Simulation summary

Q: What does r2SCAN+rVV10 give for an α-In2Se3-type monolayer of Al2S2Se (S-Al-S-Al-Se from the bottom) (the polar form is the one with its fourfold metal below, uniform polarization reversal at fixed lattice, starting with the fourfold metal below and sixfold above, s is the path length over all atoms) (remark: not checked against measurements)?
A: The electrostatic potential difference Δφ at reaction coordinate s = 2.36 Å, vacuum above minus below is 0.28 V, the electrostatic potential difference Δφ at reaction coordinate s = 2.72 Å, vacuum above minus below is 0.96 V, the electrostatic potential difference Δφ at reaction coordinate s = 3.07 Å, vacuum above minus below is 1.46 V, the electrostatic potential difference Δφ at reaction coordinate s = 3.43 Å, vacuum above minus below is 1.82 V, the electrostatic potential difference Δφ at reaction coordinate s = 3.77 Å, vacuum above minus below is 2.06 V and the electrostatic potential difference Δφ at reaction coordinate s = 4.1 Å, vacuum above minus below is 2.21 V.